copper(I) sulfide (Cu2S) (space group #141), ε_biaxial = +0.75%, strain plane (001)
functional: DFT (PBEsol)
electronic DOS in a window of about ±0.4 eV centered on the Fermi energy: 0.089 states/eV per atom

HfTa2C3 (space group #139)
functional: r2SCAN meta-GGA
volume per atom: 11.5 Å³/atom

antifluorite lithium sulfide (space group #225), (111) surface, 6.6 Å slab
functional: DFT (PBEsol)
⟨dNN⟩: 2.432 Å
extent of the slab's atomic coordinates along the surface normal: 4.659 Å
shortest interatomic contact: 2.415 Å

CrAu4 (space group #87), (110) surface, 13.9 Å slab
functional: DFT-LDA
remark: doubtful: it includes the strain energy of another functional's geometry
E_surf: 1.56 J/m²

CoAl6 (space group #12)
functional: MACE-MPA-0 (machine-learned potential)
volume per atom: 14.8 Å³/atom

PbBr2 (space group Cmce), sheet, 1 layer
functional: DFT (PBE)
EA: 4.19 eV

P4Te3 (space group R-3m)
functional: DFT-LDA
electronic DOS in a window of about ±0.4 eV centered on the Fermi energy: 0.274 states/eV per atom

Pb5Se4Te (space group #12), (100) surface, 18.9 Å slab
functional: HSE06@PBE
EA: 3.83 eV

Ba2ZrSnO6 (space group #225)
functional: DFT-LDA
remark: doubtful
harmonic average of the effective mass of holes over crystal directions: 1.171 m_0

WMoSe2Te2 (space group #8), 2D slab, 2L
functional: r2SCAN meta-GGA
EA: 3.89 eV

Si4CGe3 (space group #38), neutral antisite Ge on the Si sublattice (next to 4 Ge), supercell of 32 atoms
functional: GFN1-xTB (tight binding)
electronic DOS in a window of about ±0.4 eV centered on the Fermi energy: 0.195 states/eV per atom

Al4AsP3 (space group P-43m)
functional: DFT (PBEsol)
remark: doubtful
static dielectric constant: 10.8

CoNiAl2 (space group #225)
functional: DFT (PBE)
lattice parameter a: 5.758 Å

R8 silicon (space group #148), (10-11) surface, 10.4-Å-thick slab passivated with hydrogen
functional: DFT (PBEsol)
film thickness t between the outermost non-hydrogen atom centers: 9.374 Å
shortest distance between non-H atoms: 2.322 Å

NiCdSn2 (space group #164), (10-10) surface, 14.6 Å slab
functional: DFT (PBE)
work function Φ: 4.22 eV

Ga2NP (space group #31), (100) surface, 7.0 Å slab
functional: HSE06 hybrid DFT
EA: 3.21 eV

Si2CGe (space group P3m1), (11-20) surface, 3.5 Å film
functional: DFT (PBE)
EA: 4.20 eV

β-Si3N4 (space group P63/m), neutral O interstitial, 28-atom cell
functional: DFT (PBE)
calculated maximum gap around the Fermi energy: 3.689 eV
calculated E_gap (HOMO-LUMO): 3.689 eV
lab value: undoped Si3N4 (amorphous): band gap 5.0 eV (approximate value)

lanthanum nitride (LaN) (space group #225)
functional: DFT-LDA
highest Γ-point phonon frequency of the simulation cell: 200.4 cm^-1

MgZnSi2O6 (space group #8)
functional: MACE-MPA-0 (machine-learned potential)
remark: doubtful: the cell and its end members may not have kept one structure
mixing enthalpy with respect to C2/m MgSiO3 and C2/m ZnSiO3: 7.486 meV atom⁻¹

B6PN5 (space group P31m)
functional: r2SCAN meta-GGA
electron effective mass m*: 0.40 m_0

platinum digermanide (PtGe2) (space group #58), (010) surface, 12.6 Å slab
functional: rSCAN
remark: doubtful: it includes the strain energy of another functional's geometry
E_surf: 1.11 J/m²

MoPb2 (space group #180)
functional: r2SCAN meta-GGA
volume per atom: 22.1 Å³/atom

ScAlN2 (space group #156), (11-20) surface, 8.3 Å slab
functional: DFT (PBEsol)
valence band maximum below the vacuum level: 4.34 eV